Crystal & System & Functional & Remark & Quadrupole coupling eQVzz/h of ⁹¹Zr [MHz] & Field-gradient asymmetry η & Net spin on the atom (in its Voronoi cell) [electrons] & Net s spin on the atom (in its PAW sphere) [electrons] & Net p spin on the atom (in its PAW sphere) [electrons] & Net d spin on the atom (in its PAW sphere) [electrons] \\
\hline
m-zirconia & lanthanum atom occupying a zirconium lattice site (La$_{\mathrm{Zr}}$), charge +1, spin 1, about C1 symmetry, nucleus: Zr with 7 O at 2.05 to 2.21 Å, 2.05 Å from the atom with the most spin & HSE & a lower, rearranged state exists & 13.8 & 0.63 & -0.028 & -0.004 & -0.001 & -0.022 \\